DFT results

* tetragonal SrPd4Bi2 (I4/mcm): HSE12s electronic density of states near the Fermi level (within about 0.4 eV) 0.425 states/eV per atom
* Sr2PdAg3Sb4 (P-4m2), Ni substituting for Ag (5-fold site), 6.67% Ni: r2SCAN meta-GGA electronic density of states near the Fermi level (within about 0.4 eV) 0.388 states/eV per atom
* NbAsSe5, point defect Ta_Nb in a sheet, 1 out of 4: DFT (PBEsol) electronic density of states near the Fermi level (within about 0.4 eV) 0.330 states/eV per atom
* monoclinic Zr2Ti3RuN6 (C2/m), point defect C_N (site 1 of 2), C doping level: 16.7%: r2SCAN meta-GGA electronic density of states near the Fermi level (within about 0.4 eV) 0.525 states/eV per atom
* orthorhombic Ba2SrPd4Bi3 (C222): r2SCAN meta-GGA electronic density of states near the Fermi level (within about 0.4 eV) 0.464 states/eV per atom
* orthorhombic La3Cu (Pnma): DFT (PBEsol) electronic density of states near the Fermi level (within about 0.4 eV) 1.288 states/eV per atom
* monoclinic Sn4AsTe2S (P2/m), point defect S_Te^× (site 1 of 2), simulation box of 32 atoms: DFT (PBEsol) electronic density of states near the Fermi level (within about 0.4 eV) 0.380 states/eV per atom
* orthorhombic Fe4PtPd3 (Cmmm), point defect V_Pt^×, simulation box of 32 atoms: DFT (PBEsol) electronic density of states near the Fermi level (within about 0.4 eV) 0.796 states/eV per atom, spin polarisation near the Fermi level -55.15 %, M_tot per cell 51.68 μ_B, largest on-site spin moment 2.970 μ_B
* tetragonal Fe2CoGe (P4/mmm): DFT (PBEsol) electronic density of states near the Fermi level (within about 0.4 eV) 0.976 states/eV per atom, spin polarisation near the Fermi level -48.69 %, largest on-site spin moment 2.242 μ_B
* monoclinic MnAuSe4 (P2/m), point defect Cd_Mn, Cd doping level: 25%: MS0 electronic density of states near the Fermi level (within about 0.4 eV) 0.268 states/eV per atom, spin polarisation near the Fermi level -34.74 %, M_tot per cell 6.984 μ_B, largest on-site spin moment 2.791 μ_B
* orthorhombic diniobium carbide (Pnnm): DFT (PBEsol) electronic density of states near the Fermi level (within about 0.4 eV) 0.478 states/eV per atom
* rhombohedral Mo3WCr9 (R3m): DFT (PBEsol) electronic density of states near the Fermi level (within about 0.4 eV) 1.166 states/eV per atom, mixing energy relative to W4Cr9 and Mo4Cr9 in the R-3m structure 1.250 meV atom⁻¹
* monoclinic YCu4Ga8 (C2/m), point defect Pd_Cu, 1 out of 8: r2SCAN meta-GGA electronic density of states near the Fermi level (within about 0.4 eV) 0.271 states/eV per atom
* tetragonal La2Ni3AuAs4 (P-4m2), point defect V_Au^×, simulation box of 40 atoms: HISS electronic density of states near the Fermi level (within about 0.4 eV) 0.290 states/eV per atom
* Ag3SbTe4 (C2/m), neutral Ag-on-Te antisite (next to 4 Ag and 2 Sb), 24-atom cell: HISS electronic density of states near the Fermi level (within about 0.4 eV) 0.327 states/eV per atom
* monoclinic Ta2NbRu4Co5 (Pm), point defect V_Ru^× (next to 6 Co, 1 Nb, 2 Ru and 3 Ta), simulation box of 24 atoms: DFT (PBEsol) electronic density of states near the Fermi level (within about 0.4 eV) 1.137 states/eV per atom